Calculated properties

Calculations on tungsten-site niobium in magnesium tungsten oxide (Mg3WO6) (space group R-3, rhombohedral) (site at 0 0 0, multiplicity 3, Wyckoff letter a) with r²SCAN with HSE06 band edges yield a transition level above valence band (0/-1) of 1.28 eV and a transition level below conduction band (0/-1) of 3.53 eV.